Cu_In in bixbyite diindium trioxide (charge +1, spin 3/2, on the In site with 6 O at a mean 2.18 Å, about C1 symmetry, nucleus: In with 6 O at 2.11 to 2.26 Å, 3.97 Å from the atom with the most spin) was studied in DFT-HSE06 (remark: the ground state is unsure), where its ¹¹⁵In nuclear quadrupole coupling constant equals -135 MHz, its asymmetry of the EFG tensor equals 0.38, its Voronoi spin population of the atom equals -0.007 electrons, its net s-electron spin within the atom's projector augmented-wave sphere equals -0.006 electrons, its PAW-sphere p spin population of the atom equals -0.006 electrons and its atomic d spin population ρd (PAW sphere) equals 0.002 electrons.